Computed values

When MoRuN2 (space group No. 164) is calculated with MACE-MPA-0 (machine-learned potential), the θD from elastic constants is 539.5 K.